DFT results

crystal & symmetry & case & method & remark & result & measured \\
\hline
copper(I) iodide & P3m1 & - & DFT (LDA) & - & hole effective mass (harmonic mean over directions) 0.540 m₀ & CuI (γ, F-43m): hole mass = 1.4 m_e \\
Al1 Ga2 In1 O8 Zn2 & Cm & - & DFT-PBE & doubtful & hole effective mass (harmonic mean over directions) 1.388 m₀ & - \\
Al2 Ga2 Ge1 O10 Si1 & P1 & - & DFT-r2SCAN & doubtful & hole effective mass (harmonic mean over directions) 2.767 m₀ & - \\
2H-tungsten ditelluride & - & two-dimensional (2D) nanosheet, 1 layer & revPBE & - & hole effective mass (harmonic mean over directions) 0.414 m₀ & - \\
magnesium indium selenide & R-3m & two-dimensional (2D) nanosheet, 2 layers & PBEsol+D3 & - & hole effective mass (harmonic mean over directions) 1.083 m₀ & - \\
Hg3Mg3Se4S2 & Cm & - & DFT (LDA) & doubtful: the gap is so narrow that the bands may be inverted & hole effective mass (harmonic mean over directions) 0.119 m₀ & - \\
O9 Sr3 Ti2 Zr1 & Cmmm & - & mBJ & doubtful & hole effective mass (harmonic mean over directions) 1.652 m₀ & - \\
O8 Si1 Sn3 & P2/m & - & optB88-vdW & - & hole effective mass (harmonic mean over directions) 1.698 m₀ & - \\
S1 Sb2 Te2 & R3m & - & DFT (LDA) & - & hole effective mass (harmonic mean over directions) 0.250 m₀ & - \\
Al1 Ga3 In4 O12 & R3 & - & PBE+D3 & - & hole effective mass (harmonic mean over directions) 2.965 m₀ & - \\
Mn2ZrSnO6 & R3 & - & DFT-PBEsol & not the ground state; doubtful & hole effective mass (harmonic mean over directions) 5.518 m₀ & - \\
Nb1 O8 Sc2 Ta1 & C222 & - & mBJ & doubtful & hole effective mass (harmonic mean over directions) 2.268 m₀ & - \\
CsRbNa2Be2F8 & P3 & - & MS2 & doubtful & hole effective mass (harmonic mean over directions) 8.673 m₀ & - \\
Ge2 Mg1 N8 Sn2 Zn3 & P1 & - & DFT-PBE & - & hole effective mass (harmonic mean over directions) 0.402 m₀; Zn$_{2}$SnGeN$_{4}$–Mg$_{2}$SnGeN$_{4}$ mixing energy (Pc endmembers as reference) 2.295 meV atom⁻¹ & - \\
Bi1 Br2 Cl2 Li1 & Cmmm & - & r2SCAN+rVV10 & - & hole effective mass (harmonic mean over directions) 0.730 m₀ & - \\
scandium chloride & R-3 & two-dimensional (2D) nanosheet, 2 layers & DFT (LDA) & doubtful & hole effective mass (harmonic mean over directions) 1.105 m₀ & - \\
4H-tin disulfide & - & two-dimensional (2D) nanosheet, 3 layers & PBE+D3(BJ) & - & hole effective mass (harmonic mean over directions) 1.980 m₀ & - \\
SnGeSi6O16 & Immm & - & DFT-PBE & - & hole effective mass (harmonic mean over directions) 1.391 m₀ & - \\
Ag6 Al5 In1 O12 & P-31m & - & DFT-PBEsol & doubtful & hole effective mass (harmonic mean over directions) 2.909 m₀ & - \\
Cd2 Cl6 Cs1 K1 & Fm-3m & - & revPBE+D3(BJ) & doubtful & hole effective mass (harmonic mean over directions) 0.643 m₀ & - \\
As2 Ba2 O8 Pb1 & P1 & - & DFT-PBEsol & doubtful & hole effective mass (harmonic mean over directions) 1.962 m₀ & - \\
I2 S1 Sb2 Se1 & Pmc2$_{1}$ & - & r2SCAN+rVV10 & doubtful & hole effective mass (harmonic mean over directions) 0.825 m₀ & - \\
Ge1 Hf4 O16 Si1 Sn2 & P-4m2 & - & DFT-PBEsol & - & hole effective mass (harmonic mean over directions) 1.470 m₀ & - \\
Ba1 F8 Pb1 Sn2 & C2/m & - & rev-vdW-DF2 & - & hole effective mass (harmonic mean over directions) 2.656 m₀ & - \\